DFT results

Within EAM (force field), Pt6Co5Mo (Immm) (at 6 GPa) is found to have an average volume per atom of 13.0 A^3/atom.
Within PET-OMAD-S (machine-learned potential), Ga3InPNSb2 (Pmm2) is found to have an average volume per atom of 22.3 A^3/atom.
Within GGA-PBEsol, AlCu2Ta (P6_3/mmc) is found to have a formation energy from the elements of -0.05 eV atom⁻¹.
Within LAK, AgCs2Br7 (I4/mmm) (on the lattice of Rb2AgBr7) is found to have a hole effective mass mh* harmonically averaged over directions of 0.411 m_0.
ZnCa3O (Pm-3m) was studied in DFT-LDA, where its average volume per atom equals 21.1 A^3/atom.
Within HSE, CrLiRb2I6 (P-3m1) (-2.25% biaxial strain in the (0001) plane, other dimensions held) is found to have a magnetic moment of 0.30 μ_B/atom.
OsLiCl6 (R-3m) (at 1 GPa) was studied in r²SCAN, where its calculated electronic band gap equals 0.79 eV.
Within r²SCAN, Al2TaTi3N2 (P-6m2) is found to have an average volume per atom of 13.3 A^3/atom.
Within HSE06+D3(BJ), Si2HCl5 (P21/c) (at 1.5 GPa) is found to have a calculated Eg (direct) of 5.930 eV and a hole effective mass mh* harmonically averaged over directions of 2.310 m_0.
Within HSEsol, TiSnO3 (I4/m) is found to have a calculated Eg (direct) of 2.209 eV.
Within GGA-PBEsol, Co3Nb (I4/mmm) is found to have an average volume per atom of 11.7 A^3/atom.
Ga3Ca3Si2SbO14 (P321) was studied in DD-RSH-CAM, where its calculated electronic band gap equals 7.38 eV.
Within SevenNet-0 (machine-learned potential), AuRbF6 (R-3) is found to have a frequency of the lowest Γ-point optical mode (negative values denote imaginary frequencies) of 62.05 cm^-1.
LaIn2NaP2 (P-3m1) (on the lattice of NaLi2LaP2) was studied in BLYP, where its electronic DOS in a window of about ±0.2 eV centered on the Fermi energy equals 0.393 states/eV per atom.
Within MEAM (force field), Co2Fe2Mn (Fmm2) is found to have a bulk modulus of 188 GPa.
Cd2PbSe2Te (Immm) was studied in PBEsol+D3(BJ) (remark: doubtful: it includes the strain energy of another functional's geometry), where its formation energy from the elements equals -0.35 eV atom⁻¹.
Within DFT-LDA, face-centered cubic Au (+0.75% biaxial strain in the (111) plane) (remark: doubtful) is found to have an E(ε) − E(0) of 0.742 meV/atom.
Within HSE, GaCuBeSe3 (Cc) is found to have an average volume per atom of 20.3 A^3/atom.
Within HSE, Co4TaSi5 (P4/mmm) is found to have an electronic DOS in a window of about ±0.2 eV centered on the Fermi energy of 0.320 states/eV per atom.
TiNb3CN3 (P3m1) (-0.8% biaxial strain in the (0001) plane) was studied in HSE, where its calculated electronic band gap equals 0.00 eV.
Within DFT-LDA, ReTa2S4Se2 (P3m1) is found to have a magnetic moment of 0.03 μ_B/atom.
VTi3O8 (C222) (-2.25% biaxial strain in the (100) plane) was studied in DFT-LDA (remark: doubtful: the cells may differ in a second way, such as a distortion that only some of them made, so their differences needn't come from the stated change), where its electronic DOS in a window of about ±0.4 eV centered on the Fermi energy equals 0.339 states/eV per atom, its spin polarization around the Fermi energy equals 72.74 % and its largest local spin magnetic moment μ_spin equals 0.781 Bohr magnetons.
SnCuSr (P6_3/mmc) was studied in vdW-DF-C09 (remark: doubtful: it relaxed to a cell whose proportions differ from the given one's by over 8%; without LO-TO splitting), where its highest-frequency Γ mode without LO–TO splitting equals 186 cm^-1.
Within GGA-PBEsol, HfBi2BaO6 (R3) (remark: without LO-TO splitting) is found to have a highest-frequency Γ mode without LO–TO splitting of 598 cm^-1.